First-principles data

ZnFeO₂ [Pna2₁, no. 33]; r2SCANh (remark: the magnetic order is undecided); net magnetization: 0.00 μ_B/atom
MnFe₃O₂(PO₄)₂ [C2, no. 5]; r2SCAN+U; net magnetization: 0.00 μ_B/atom
Fe₂AgGe [P3̄, no. 147]; DFT-r2SCAN (remark: the magnetic order is undecided); net magnetization: 1.23 μ_B/atom
Pd₂S [I4₁/amd, no. 141]; r2SCAN+rVV10; net magnetization: 0.00 μ_B/atom